At the r²SCAN level, a Ga atom (bonded to 4 O; 3.87 Å from the defect) at an O vacancy (charge 0; the missing O was bonded to 1 In, 1 Ga and 2 Zn; nearest metals In at 1.7 Å, Zn at 1.9 Å, Zn at 2.1 Å, Ga at 2.6 Å and In at 3.3 Å) in amorphous InGaZnO4 (remark: such values missed their lab check; a learned potential made the glass) shows a ⁷¹Ga quadrupole coupling C_Q (eQV_zz/h) of 24.7 MHz and an electric field gradient asymmetry parameter of 0.36.